DFT results

m-zirconia, (F(O) + F(O)) complex, charge +1, spin 1/2, on the O site with 3 Zr at a mean 2.09 Å and the O site with 3 Zr at a mean 2.09 Å, about C1 symmetry, nucleus: Zr with 7 O at 2.05 to 2.25 Å, 3.34 Å from the atom with the most spin; r²SCAN on HSE06 geometries (remark: hardly checked against measurements for such a metal; the orbital term is left out, and may be large; the isotropic part lacks core polarization; in a test radical the isotropic part was over 25% off the all-electron value); axial ⁹¹Zr hyperfine coupling b (A∥ = a + 2b) 1.05 MHz
HZO (space group Pc, No. 7), point defect Mn(Hf), polar orthorhombic phase, Hf and Zr in alternate (001) planes, charge 0, spin 3/2, about C1 symmetry, nucleus: Zr with 7 O at 2.03 to 2.31 Å, 3.38 Å from the atom with the most spin; r²SCAN on HSE06 geometries (remark: hardly checked against measurements for such a metal; the isotropic part lacks core polarization; in a test radical the isotropic part was over 25% off the all-electron value); axial ⁹¹Zr hyperfine coupling b (A∥ = a + 2b) -0.39 MHz
cubic Y2O3 (space group Ia-3), Zr on Y's site next to a vacancy of O, charge 0, spin 1/2, on the Y site with 6 O at a mean 2.28 Å, about C1 symmetry, nucleus: Zr with 5 O at 2.08 to 2.32 Å, part of the defect and with the most spin; r²SCAN on HSE06 geometries (remark: the isotropic part lacks core polarization; in a test radical the isotropic part was over 25% off the all-electron value); axial ⁹¹Zr hyperfine coupling b (A∥ = a + 2b) -5.82 MHz
zirconium silicate (space group I4_1/amd, No. 141), (La(Zr) + La(Zr)) complex, charge -1, spin 1/2, about Cs symmetry, nucleus: Zr with 8 O at 2.08 to 2.32 Å, 4.53 Å from the atom with the most spin; PBEsol on HSE06 geometries (remark: the isotropic part lacks core polarization); axial ⁹¹Zr hyperfine coupling b (A∥ = a + 2b) -2.60 MHz